- orthorhombic Hf<sub>2</sub>Au<sub>8</sub>Al [Immm]: r²SCAN size of the Al NMR quadrupolar coupling C<sub>Q</sub> 14.0 MHz, highest pure quadrupole resonance frequency of aluminum 4.11 MHz
- tetragonal LiSrNb<sub>2</sub>O<sub>6</sub>F [I-4m2]: r²SCAN size of the Sr NMR quadrupolar coupling C<sub>Q</sub> 19.3 MHz, highest pure quadrupole resonance frequency of strontium 3.22 MHz, main component V<sub>zz</sub> of the EFG tensor at Nb 6.24 ×10²¹ V/m², asymmetry parameter η of the Nb EFG tensor 0.09, size of the Nb NMR quadrupolar coupling C<sub>Q</sub> 48.3 MHz, highest pure quadrupole resonance frequency of niobium 8.04 MHz